compound & symmetry & functional & result \\
\hline
YScMgGa & F-43m, #216 & r2SCAN meta-GGA & plasma frequency ωp 2.95 eV; Fermi-surface rms average of vF 3.44 ×10⁵ m/s; resistivity–mean free path product (ρλ) 20.2 ×10⁻¹⁶ Ω m² \\
Rh3InSnS2 & R-3m, #166 & r2SCAN meta-GGA & plasma frequency ωp 1.47 eV; Fermi-surface rms average of vF 2.77 ×10⁵ m/s; resistivity–mean free path product (ρλ) 84.0 ×10⁻¹⁶ Ω m²; minimum plasma frequency 1.29 eV; maximum plasma frequency 1.56 eV; ρλ product along the best axis 76.9 ×10⁻¹⁶ Ω m² \\
V4ZnGaC2 & P-6m2, #187 & r2SCAN meta-GGA & plasma frequency ωp 2.81 eV; Fermi-surface rms average of vF 2.65 ×10⁵ m/s; resistivity–mean free path product (ρλ) 18.4 ×10⁻¹⁶ Ω m²; minimum plasma frequency 1.67 eV; maximum plasma frequency 3.23 eV; ρλ product along the best axis 14.1 ×10⁻¹⁶ Ω m² \\
Y3Pd3Ga8 & Immm & r2SCAN meta-GGA & plasma frequency ωp 3.11 eV; Fermi-surface rms average of vF 4.17 ×10⁵ m/s; resistivity–mean free path product (ρλ) 24.3 ×10⁻¹⁶ Ω m²; minimum plasma frequency 2.77 eV; maximum plasma frequency 3.44 eV; ρλ product along the best axis 20.8 ×10⁻¹⁶ Ω m² \\
Sc2W3Si4 & Pnma, #62 & r2SCAN meta-GGA & plasma frequency ωp 1.21 eV; Fermi-surface rms average of vF 1.71 ×10⁵ m/s; resistivity–mean free path product (ρλ) 62.4 ×10⁻¹⁶ Ω m²; minimum plasma frequency 1.03 eV; maximum plasma frequency 1.43 eV; ρλ product along the best axis 46.7 ×10⁻¹⁶ Ω m² \\
DyRhSn & P-62m & r2SCAN meta-GGA & plasma frequency ωp 3.32 eV; Fermi-surface rms average of vF 3.90 ×10⁵ m/s; resistivity–mean free path product (ρλ) 20.0 ×10⁻¹⁶ Ω m²; minimum plasma frequency 2.76 eV; maximum plasma frequency 4.23 eV; ρλ product along the best axis 12.4 ×10⁻¹⁶ Ω m² \\
Mg12In3Bi & P4/mmm, #123 & r2SCAN meta-GGA & plasma frequency ωp 6.50 eV; Fermi-surface rms average of vF 9.73 ×10⁵ m/s; resistivity–mean free path product (ρλ) 11.9 ×10⁻¹⁶ Ω m²; minimum plasma frequency 5.62 eV; maximum plasma frequency 6.90 eV; ρλ product along the best axis 10.7 ×10⁻¹⁶ Ω m² \\
Pd2CuGa & Fm-3m, #225 & r2SCAN meta-GGA & plasma frequency ωp 7.17 eV; Fermi-surface rms average of vF 8.24 ×10⁵ m/s; resistivity–mean free path product (ρλ) 8.17 ×10⁻¹⁶ Ω m² \\